According to GGA-PBEsol, ZrPtGe2 (Pmn21) has a volume of 17.4 Å³ per atom.
At the GGA-PBE level, the (1 0 0) facet of HfTiGe2Si2 (C2) (8.7-Å-thick slab) shows a density of states within about 0.2 eV of the Fermi level of 0.484 states/eV per atom.
At the r²SCAN level, the (11-20) surface of YLuO3 (P3m1) (5.5 Å film) shows a surface energy of 1.74 J/m².
According to PW91, Hf replacing Sb (site 1 of 2) in a sheet of Bi2Sb2S3Te3 (1 out of 4) (remark: doubtful) has a work function of 4.57 eV.